Calculated properties

EAM (force field) gives Fe4Pd3Pt2 [Imm2] a polycrystalline transverse sound velocity of 2.156 km s⁻¹ and a Debye temperature (elastic) of 306.0 K.

HSEsol predicts that the GeSi3(100) surface [P-4m2] (5.8 Å film with H-terminated surfaces) has a theoretical direct gap Eg,dir of 2.098 eV.

HSEsol gives the (11-20) surface of YGaN2 [P3m1] (3.5 Å film) a conduction band minimum below the vacuum level of 1.7 eV.

r2SCAN predicts that neutral C in an interstitial position (C_i) in bcc elemental sodium (supercell of 32 atoms) has a largest displacement magnitude among host-lattice atoms of 0.496 Å.

HSE06 predicts that neutral Ca on the Sr site (CaSr) in Sr3CaO4 [Pm-3m] (supercell of 32 atoms) has a theoretical maximum gap around the Fermi energy of 4.882 eV and a theoretical E_LUMO − E_HOMO of 4.882 eV.

vdW-DF3-opt2 predicts that a neutral Al-on-Cu antisite (site 1 of 2) in Cu3AlS4 [I-42m] (40-atom cell) has a density of states N(E) averaged over approximately EF ± 0.4 eV of 0.567 states/eV per atom.

r2SCAN+SOC predicts that the (100) surface of TiNbAu [P4/nmm] (8.3 Å film) has a density of states N(E) averaged over approximately EF ± 0.2 eV of 0.870 states/eV per atom.

TPSS predicts that a neutral Zr vacancy (VZr) in Hf6Zr2N [Fm-3m] (supercell of 36 atoms) has a density of states N(E) averaged over approximately EF ± 0.4 eV of 1.062 states/eV per atom.

MS2 gives neutral Al on the Sb site (AlSb) (site 2 of 2) in Al5As3Sb2 [R3m] (supercell of 40 atoms) (remark: doubtful) a theoretical maximum gap around the Fermi energy of 0.263 eV.

r2SCAN gives Cr substituting for Pt in PtCu3 [Pm-3m] (1 in 8) a spin polarisation in the vicinity of the Fermi level of 6.32 %, a total spin magnetic moment of the cell of 4.621 Bohr magnetons and a highest spin magnetic moment among all atomic sites of 3.640 Bohr magnetons.

OFR2 gives TaW2MoSe8 [Cm] (remark: doubtful: it includes the strain energy of another functional's geometry) a ΔEf of -0.7 eV per atom.

PBEsol gives NbSe4 [P4/mcc] a cell volume per atom of 22 Å3/atom.

r2SCAN gives a Nb-for-Zr substitution (NbZr) (next to 12 Al and 4 Zr) in YZr3Al8 [R3m] (substituted fraction x = 1/12) a length of lattice vector a of 5.347 Å, a c-axis lattice parameter of 26.29 Å, a mean distance between the dopant and its 16 nearest neighbours of 3.132 Å and a relative variation of the volume per atom of -0.652 %.

PBEsol gives a neutral Cu interstitial (Cu_i) in Pd3CuO6 [Cmmm] (supercell of 30 atoms) a density of states N(E) averaged over approximately EF ± 0.4 eV of 0.333 states/eV per atom.

MACE-MPA-0 (machine-learned potential) predicts that the Ba2FeBiO6(110) surface [Fm-3m] (8.7 Å thick) (remark: not the ground state) has a surface formation energy of 1.2 J/m².

PBEsol predicts that CaRhFeP2 [F222] has a length of lattice vector a of 5.512 Å, a b lattice parameter of 5.513 Å, a c-axis lattice parameter of 9.687 Å, a density of 5.884 g/cm3, a mean nearest-neighbour (NN) spacing of 2.437 Å and an average bond length from P to its 5 closest atoms of 2.320 Å.

r2SCAN gives CaHgGe [P4/nmm] a density of states N(E) averaged over approximately EF ± 0.4 eV of 0.257 states/eV per atom.

OFR2 predicts that Co3Pd4Ni [P-6m2] has a density of states N(E) averaged over approximately EF ± 0.4 eV of 1.116 states/eV per atom, a spin polarisation in the vicinity of the Fermi level of -67.30 % and a highest spin magnetic moment among all atomic sites of 2.049 Bohr magnetons.

r2SCAN gives the Fe6Co2N(101) surface [I4/mmm] (16.5 Å thick) a mean nearest-neighbour (NN) spacing of 2.044 Å, a film thickness measured between the outermost atomic centers of 15.35 Å and a min. internuclear distance of 1.820 Å.

PBEsol gives Sn3Bi6SbAs2 [C2/m] a ΔEf of 0.1 eV per atom.

HSE06 predicts that Pb substituting for Zr in 1T-ZrTe2 [P-3m1] (5.56% Pb) has a density of states N(E) averaged over approximately EF ± 0.4 eV of 0.197 states/eV per atom.

HSE06 predicts that InSn2Se4 [I-42d] has a theoretical VBM–CBM gap of 0.0 eV.

rev-vdW-DF2 gives a Co-for-Ru substitution (CoRu) in Ru2PtGa3 [P4/mmm] (substituted fraction x = 1/8) a density of states N(E) averaged over approximately EF ± 0.4 eV of 0.429 states/eV per atom.

HSE12 predicts that the ScTiAg4(110) surface [P4/mmm] (9.7 Å thick) has a magnetic moment per atom of 0.3 μB/atom.